Computed values

formula	symmetry	system	theory	result
GdBO3	C2/c, No. 15	temperature: 300	Boltzmann equation in PET-OMat, on a structure that the potential relaxed and DFT didn't	relative coherence contribution to the lattice thermal conductivity at 300 K (BTE, machine-learned potential) 7.24 %; fractional four-phonon scattering rate Γ_4/Γ_tot of heat-carrying phonons at 300 K from the Boltzmann transport equation (BTE) using an ML interatomic potential 5.6 %; phonon mean free path at 50% cumulative lattice thermal conductivity at 300 K (BTE, machine-learning potential) 51.9 nm; κ_L along a at 300 K (MLIP, BTE) 4.80 W/(m·K); MLIP-based phonon thermal conductivity in the b direction at 300 K from Boltzmann transport theory 4.49 W/(m·K); MLIP-based BTE lattice thermal conductivity along c at 300 K 5.34 W/(m·K)
MgB2N2	R-3m, No. 166	-	r2SCAN+rVV10	ρ 3.41 g/cm³; formation energy with respect to competing phases 377 meV atom⁻¹; cohesive energy E_c 5.55 eV/atom